{"formula": "CuCdF4", "sg": "I4/mcm", "case": "(112) surface, ending in F over 2 F", "xc": "r2SCAN", "surface energy [J/m2]": 0.64}